Computed values

At the r2SCAN+rVV10 with independent particles and HSE06's gap level, Cl4 I2 Na2 Te1 in Pnnm shows a high-frequency dielectric constant ε∞ in the independent-particle approximation of 5.65, a difference in optical absorption threshold between polarizations of 0.92 eV, a theoretical maximum solar cell efficiency for a film 500 nm thick of 20.9 % and an optical absorption coefficient α at 589 nm of 22.70 per μm. At the r2SCAN+rVV10 level, Ba1 Ge1 P2 Se6 in P21 shows a k²_max (thickness-shear mode) of 1.3 %, a largest transverse piezoelectric stress coefficient e31,f of a film clamped in plane of 0.19 C/m2 and a (e31,f²/ε)_max of 0.4 GPa. According to r2SCAN+rVV10 with independent particles and HSE06's gap, at long wavelengths, Cl6 Cs2 Se1 in Fm-3m has a static birefringence Δn (IPA) of 0.000 and a long-wavelength refractive index (IPA) of 2.06. According to r²SCAN, the Li-Ti-Al compound Li4TiAl2 in I4/mmm has a mass density of 1.77 g/cm3, a ΔE vs. competing phases of 22 meV per atom, a cohesive energy of 2.78 eV per atom and a total DOS at the Fermi energy of 0.45 per eV per atom.